First-principles data

| formula | system | theory | remark | result |
|---|---|---|---|---|
| N in place of O with additional F near the interface of amorphous SiO$_{2}$ atop amorphous InGaZnO$_{4}$ in model 2 | 6.4 Å into the amorphous InGaZnO4 from interface 1 | HSE06 | one site in one model; the glass itself may hold the carrier; includes a wider rearrangement of the stack; an unsure charge correction; its depth differs with its charge; this method missed its lab check | thermodynamic transition level ε(+3/-2) relative to the valence band maximum of amorphous InGaZnO$_{4}$ 1.66 eV |
| near-interface oxygen vacancy in a-Al$_{2}$O$_{3}$/a-InGaZnO$_{4}$ | 2.4 Å into the amorphous InGaZnO4 from interface 1, at a site bonded to 2 Ga + 1 Zn | r2SCAN | one site in one model; a metastable level in HSE06; the glass itself may hold the carrier; the same calculation in HSE06 missed its lab check | thermodynamic transition level ε(+1/0) relative to the valence band maximum of amorphous InGaZnO$_{4}$ 1.46 eV |